Simulation summary

r2SCAN meta-GGA run on hexagonal Hf in P6_3/mmc, bound vacancy–carbon pair, nearest neighbors of C: 6 Hf finished: nearest C–Hf separation = 2.23 Å, distance from C to the nearest occupied ideal Hf lattice site = 2.20 Å, separation between the carbon atom and the closest vacant hafnium lattice site = 5.2 Å